Simulation summary

## NiRhP [P4/nmm]
PBEsol+DMFT results
max. long-lived d moment (PM state): 0.025 Bohr magnetons
largest unscreened (instantaneous) d-shell local moment: 1.188 Bohr magnetons
mass enhancement factor: 1.145

## TiCaO3 [R-3]
PBEsol+DMFT results
max. long-lived d moment (PM state): 0.029 Bohr magnetons
largest unscreened (instantaneous) d-shell local moment: 1.164 Bohr magnetons

## Ti2S [P63/mmc]
PBEsol+DMFT results
max. long-lived d moment (PM state): 0.111 Bohr magnetons
largest unscreened (instantaneous) d-shell local moment: 1.616 Bohr magnetons
mass enhancement factor: 1.198

## V3Ba2O9 [P21], uniaxial [001] strain of +2.25%, laterally clamped
PBEsol+DMFT results
max. long-lived d moment (PM state): 0.990 Bohr magnetons
largest unscreened (instantaneous) d-shell local moment: 1.576 Bohr magnetons

## BaNiZnCl6 [P312]
PBEsol+DMFT results
max. long-lived d moment (PM state): 1.880 Bohr magnetons
largest unscreened (instantaneous) d-shell local moment: 1.912 Bohr magnetons

## Fe5Al4Si [P4/mmm], -3% biaxial strain in the (110) plane
PBEsol+DMFT results
max. long-lived d moment (PM state): 0.485 Bohr magnetons
largest unscreened (instantaneous) d-shell local moment: 1.668 Bohr magnetons
mass enhancement factor: 1.540

## PtIrNiV [Pmmm]
PBEsol+DMFT results
max. long-lived d moment (PM state): 0.424 Bohr magnetons
largest unscreened (instantaneous) d-shell local moment: 1.869 Bohr magnetons
mass enhancement factor: 1.388

## Al3AgTi2 [Cmmm], +0.75% biaxial strain parallel to (010)
PBEsol+DMFT results
max. long-lived d moment (PM state): 0.192 Bohr magnetons
largest unscreened (instantaneous) d-shell local moment: 1.662 Bohr magnetons
mass enhancement factor: 1.191